| compound | symmetry | system | functional | remark | formation energy from the elements [eV atom⁻¹] | expt. |
|---|---|---|---|---|---|---|
| FeSbAs | No. 31 | - | r²SCAN | doubtful: it includes the strain energy of another functional's geometry | 0.02 | - |
| 1T-TaS₂ | No. 164 | - | r²SCAN+rVV10 | doubtful: it includes the strain energy of another functional's geometry | -1.24 | TaS2 (phase not stated): formation enthalpy -354 kJ/mol (298.15 K) |
| Ti₆Ir₇Al₁₆ | No. 225 | - | PET-OMAD-S (machine-learned potential) | - | -0.74 | - |
| rock-salt NaBr | Fm-3m | - | GGA-PBE | - | -1.66 | formation enthalpy -361 kJ/mol (cubic, 298 K) |
| RhCo₂ | No. 71 | - | LDA | doubtful: it includes the strain energy of another functional's geometry | 0.15 | - |
| TaTe4 | P4/mcc | - | GGA-PBE | - | -0.26 | - |
| ordered K₀.₅Li₀.₅Ta₀.₅Nb₀.₅O₃ | No. 5 | - | GGA-PBEsol | - | -2.65 | - |
| In₂AlP₂Sb | No. 164 | - | PET-MAD-S 1.6 (machine-learned potential) | - | -0.14 | - |
| NbP | No. 109 | - | BLYP | doubtful: it includes the strain energy of another functional's geometry | -0.85 | - |
| ordered PtSi₀.₅Ge₀.₅ | No. 26 | - | GGA-PBEsol | - | -0.61 | - |
| ordered Li₃LaCSe₀.₅S₀.₅ | No. 8 | - | AM05 | doubtful: it includes the strain energy of another functional's geometry | -0.57 | - |
| Nb₂CN | No. 166 | - | GGA-PBE | doubtful: it includes the strain energy of another functional's geometry | -0.87 | - |
| MgCd4Te5 | I-4m2 | - | r²SCAN | doubtful: it includes the strain energy of another functional's geometry | -0.66 | - |
| Pt₃Se₄S₂ | No. 146 | - | r²SCAN | doubtful: it includes the strain energy of another functional's geometry | -0.42 | - |
| ordered LaAl₀.₂₅Ga₀.₇₅O₃ | No. 148 | - | PBE+D3(BJ) | doubtful: it includes the strain energy of another functional's geometry | -2.94 | - |
| SbNbS₄ | No. 10 | 2D sheet, thickness 1 layer | PBE+D3(BJ) | - | -0.61 | - |